{"compound": "OsAl2", "space_group": "I4/mmm, tetragonal", "method": "HSE06+D3", "calculated band gap [eV]": 1.00}
{"compound": "RbSb", "space_group": "P212121", "method": "BLYP", "calculated band gap [eV]": 0.48, "observed": "band gap 0.88 eV"}